Calculated properties

Formula & Symmetry & Theory & Remark & Incompressibility [GPa] \\
\hline
PbMg3TeSSe2 & Cm & DFT-PBEsol & - & 33 \\
InRu$_2$Y$_3$ & P4/mmm, #123 & BEEF-vdW & - & 82 \\
Ni$_2$TiZrGe$_4$ & P4mm, #99 & hybrid DFT (HSE06) & - & 131 \\
Zn$_2$SrO$_3$ & Immm, #71 & MACE-MPA-0 (machine-learned potential) & - & 119 \\
CaBa$_3$N$_2$O & P4/mmm, #123 & SevenNet-0 (machine-learned potential) & doubtful: the cell is unstable against strain in DFT & 55 \\
Al4AsP3 & P3m1 & DFT-PBEsol & - & 83 \\
Cd$_2$Pb$_2$SSe$_3$ & R3m, #160 & SevenNet-l3i5 (machine-learned potential) & - & 51 \\
MoTa$_3$N$_2$ & P3m1, #156 & DFT-PBEsol & - & 286 \\